Computed values

Crystal	Space group	Case	observed	Functional	Remark	net magnetization [μB/atom]
FeCoNi	-	(100)-oriented slab, ~12 Å slab cut parallel to the {0001} planes of the hexagonal parent structure	-	DFT (PBE)	-	1.5
FeGa	Pm$\bar{3}$m	(110)-oriented surface, 8.1 Å thick	-	DFT (PBEsol)	-	1.0
Cu2Sb-type MnAlGe	P4/nmm	-	saturation moment per atom = 0.567 μB (Cu2Sb type)	DFT-LDA	-	0.6
Fe$_3$CoPtNi	P3m1	-	-	DFT-LDA	-	1.6
Mn$_2$PdNi	-	(110)-oriented slab, ~8 Å thick, indexed on the ordered crystal's axes, outermost Mn replaced by V	-	DFT (PBEsol)	-	1.5
B2 NiMn	Pm$\bar{3}$m	-	-	r2SCAN meta-GGA	-	2.4
FePd	R$\bar{3}$m	(11$\bar{2}$0)-oriented surface, 6.7 Å thick	-	DFT (PBEsol)	-	1.7
CrFeBr$_6$	R3	2D slab, 1 layer thick	-	rev-vdW-DF2	not the ground state	1.0